HISS+SOC gives the (100) surface of Nb4N5 (space group I4/m) (6.8 Å film) (remark: doubtful: it includes the strain energy of another functional's geometry) a surface energy of 2.1 J/m2.

HSE06 predicts that Sn replacing Sb (SnSb) in Cu2LiSbSe4 (space group I-42m) (sublattice concentration 1/4) has a theoretical energy separation between the highest filled and lowest empty states of 0.000 eV.

PBEsol predicts that the (101) surface of SrSc2In3 (space group P4/mmm) (6.9 Å film) has a N(E) within ~0.2 eV of EF of 0.853 states/eV per atom.

EAM (force field) predicts that Au3Pd7(100) (space group C2/m) (14.0 Å slab) has a surface energy of 1.6 J/m2.

r2SCAN predicts that beta-dichromium nitride(10-10) (space group P-31m) (16.3 Å slab) has a N(E) within ~0.2 eV of EF of 0.899 states/eV per atom.

r²SCAN+rVV10 predicts that the (001) surface of HfTaSi (space group I4/mmm) (7.2 Å film) has a vacuum work function of 3.4 eV.

SCAN gives HfNb2VN4 (space group P3m1) a N(E) within ~0.4 eV of EF of 0.301 states/eV per atom.

PBEsol predicts that Al4Cu3Ir4Mo(100) (space group C2) (12.2 Å slab) has a surface energy of 2.4 J/m2.

r2SCAN predicts that Ca2Ir3RhSn4 (space group P-4m2) has an a-axis length of 4.423 Å and a lattice parameter c of 10.96 Å.

SevenNet-l3i5 (machine-learned potential) predicts that Ag replacing Nb (AgNb) in L21 AlCo2Nb (sublattice concentration 1/8) has a substitution energy of 1.4 eV.

HSE06 gives B replacing N (BN) in CNZr6 (space group P-31c) (sublattice concentration 1/4) a substitution energy of 3.4 eV.

PBEsol gives PTeY2(11-20) (space group R-3m) (6.1 Å slab) a vacuum work function of 3.4 eV.

r2SCAN predicts that a neutral Ru monovacancy (VRu) (site 2 of 2) in NbO8Ru2W (space group Pmmm) (relative to the pure elements, supercell of 36 atoms) has an energy of formation of 1.6 eV.

r2SCAN gives InSe3Sn(001) (space group P-1) (21.6 Å slab) (remark: doubtful: it includes the strain energy of another functional's geometry) a surface energy of 0.3 J/m2.

r²SCAN+rVV10 gives GeSc2(100) (space group P4/nmm) (10.1 Å slab) a vacuum work function of 3.3 eV.

SCAN+rVV10 predicts that a neutral Pt-on-Au antisite in Ca2PtAuN (space group P4/mmm) (30-atom cell, from the pure elements) (remark: doubtful: it includes the strain energy of another functional's geometry) has an energy of formation of 0.2 eV.